Crystal; System; Method; Remark; Energy change from the stoichiometric interface (relative to O2 at 0 K, uncorrected) [eV per O removed]
orthorhombic (Pca2_1) HfO2(001) ferroelectric capacitor with W(110) electrodes at zero bias; 8 cation planes thick, bcc W strained to fit the film, abrupt single-domain model, polarization counted from cubic fluorite, with 1/2 O removed for each outermost cation at its top interface, polarized away from the top interface; PBEsol on r²SCAN+rVV10 geometries; "not checked against measurements; includes any change in the interface's reconstruction"; 4.19